DFT results

Formula	Symmetry	Case	Theory	Vibrational energy ħω of Ar in the fixed host (lowest of three modes) [meV]	Vibrational energy ħω of Ar in the fixed host (middle of three modes) [meV]	Vibrational energy ħω of Ar in the fixed host (highest of three modes) [meV]
Ti2AlC	P63/mmc	Ar trapped at a vacancy of C, Ar next to 6 Ti	DFT (r2SCAN)	35	38	38